Within GGA-PBEsol, ZnTiBr6 (R-3) is found to have an a-axis length of 6.370 Å, a lattice constant c of 17.28 Å, a mass per unit volume of 4.863 g/cm^3 and an average distance from each atom to its closest neighbor of 2.512 Å.

MoP (P-6m2) was studied in GGA-PBEsol, where its DOS near E_F (about ±0.2 eV) equals 0.384 states/eV per atom and its mean Fermi speed equals 6.316 10⁵ m/s.